First-principles data

r²SCAN run on AlTaAu2 (P4mm) finished: Im ε_inter at ħω = 0.5 eV = 25, Im ε_inter at ħω = 0.75 eV = 40, Im ε_inter at ħω = 1 eV = 40, Im ε_inter at ħω = 1.25 eV = 27, Im ε_inter at ħω = 1.5 eV = 23, Im ε_inter at ħω = 2 eV = 24
r²SCAN run on CuAl6Si2 (P-62m) finished: reflectivity (450 nm) = 77 %, reflectivity (550 nm) = 71 %, reflectivity (633 nm) = 72 %, reflectivity (650 nm) = 72 %
r²SCAN run on RuCsTeO6 (Imma) finished: V/N = 14.6 Å^3/atom
r²SCAN run on La5Sn2Bi (I4/mcm) finished: normalized volume derivative of the magnetic moment, (V/M)(dM/dV) = 0.82, bulk modulus (K) = 42.7 GPa
r²SCAN+rVV10 shifted to the HSE06 gap run on HfKS3 (C2/c) finished: principal refractive index at 589 nm (6° from a) = 2.31, refractive index at 589 nm for light polarized along b = 2.41, principal refractive index at 589 nm (axis nearly normal to the ab plane) = 2.56
r²SCAN+U+rVV10 run on MnCaNa2Cl6 (R3) finished: CBM effective mass = 18.00 mₑ
r²SCAN run on FeTiP (P2_1/m) finished: distance between the nearest iron and phosphorus atoms = 2.29 angstrom, distance between the nearest titanium and phosphorus atoms = 2.50 angstrom
r²SCAN+U shifted to the HSE06 gap run on V4MnO12 (C2) finished: energy at which direct absorption first reaches 1 per micrometre = 3.13 eV, computed onset energy in excess of the band gap Eg = 0.27 eV, energy at which direct absorption first reaches 10 per micrometre = 3.50 eV, absorption coefficient at 589 nm from direct transitions = 0.00 per μm, ideal PCE at 0.5 μm absorber thickness (direct transitions only) = 3.7 %
r²SCAN+U run on SrCu3Rh4O12 (Im-3) finished: Drude plasma energy ħΩ_p = 1.78 eV, Fermi velocity vF (rms) = 1.88 ×10⁵ m/s, ρ0 × λ = 32.9 ×10⁻¹⁶ Ω m², transport spin polarization = -99 %
HSE06 run on Cu2Rb3F6 (I4/mmm) finished: largest magnitude of the magnetisation integrated over one Cu-centred atomic sphere = 0.43 Bohr magnetons
r²SCAN run on GaZr6Sb2 (P-62m) finished: number of 4d electrons per zirconium atom in filled states = 3.1, centroid of the occupied Zr 4d PDOS (EF = 0) = -1.62 eV, number of 4s electrons per gallium atom in filled states = 1.1, centroid of the occupied Ga 4s PDOS (EF = 0) = -6.77 eV, number of 4p electrons per gallium atom in filled states = 2.5, centroid of the occupied Ga 4p PDOS (EF = 0) = -2.07 eV
HSE06 run on CuAl2Se4O12 (P2_1/c) finished: largest magnitude of the magnetisation integrated over one Cu-centred atomic sphere = 0.77 Bohr magnetons